Computed values

With rev-vdW-DF2, we obtain for orthorhombic KCuSe2 (space group Pmmm) a density of 4.02 g/cm³, an energy above competing phases of 44 meV/atom and a states at Fermi level of 0.22 per eV per atom. With r2SCAN, we obtain for tetragonal Mn3GeC (space group I4/mcm) a width of the hyperbolic range of photon energy of 0.00 eV, a chroma C* of 7, a lightness L* of 76.9, a redness a* of 1, a yellowness b* of 7 and a least plasma energy over polarisations of 1.90 eV. With AMSET (on r2SCAN's bands), we obtain for monoclinic HfTeO5 (space group P21/c) (wavelength: 193, thickness: 2000, diameter: 80, bias: 5, gap: HSE06, bands: semilocal) a mobility of electrons in the photodiode of 28.0 cm²/(V s) and a mobility of holes in the photodiode of 4.8 cm²/(V s). Calculations on tetragonal Sc2Mg2Rh (space group I4/mmm) with phonons alone in r2SCAN, at 300 K yield a mean free path of electrons at 300 K in r2SCAN, with any correction for spin-orbit coupling of 10.3 nm and a phonon-limited resistivity at 300 K in r2SCAN, with any correction for spin-orbit coupling of 18.93 μΩ cm. With r2SCAN+U, we obtain for Dy2NiTcO6 (space group P21/c) (remark: 4f levels left out) a calculated least direct gap of 2.61 eV. With r2SCAN+rVV10, we obtain for orthorhombic SrAg2SnSe4 (space group I222) a shear modulus of 14 GPa and a Young's modulus of 38 GPa. With PBEsol, we obtain for Ni3In2S2 shandite a logarithmic mean energy of the phonons that couple of 17.5 meV and a product of λ and the phonons' mean square energy of 163 meV². With r2SCAN+U, we obtain for orthorhombic CaCo2O4 (space group Pmmn) a net magnetic moment of 0.00 μB/atom.